{"compound": "interstitial hydrogen in amorphous InGaZnO₄", "system": "168-atom supercell, sample 2", "method": "HISS", "remark": "a learned potential made the glass; not checked against measurements", "conduction band minimum minus the (+1/-1) transition level from the lowest formation energy over sites in each charge state (only the hydride included for -1) [eV]": -0.44, "defect level +1/-1 below E_C (positive = below the CBM), with each charge state at its minimum-energy site [eV]": -0.40}